Computed values

hexagonal chromium disilicide, substitutional Y on the Cr site, 5.56% Y doping | TASK | theoretical E_LUMO − E_HOMO: 0.000 eV